Computed values

Formula	Space group	Case	Theory	DOS within ~0.4 eV of E_F [states/eV per atom]	Strain energy [meV/atom]	Shearing stress [GPa]
Ni7AuIn4	P2/m	+4.5% shear strain between [100] and [010]	PBEsol	0.700	3.347	1.620